Simulation summary

compound  symmetry  functional  mean electron effective mass [m_e]
MgMn2Fe2(PO4)4  No. 6  r²SCAN+U  2.90
MoTe2  P63mc  r²SCAN+rVV10  0.68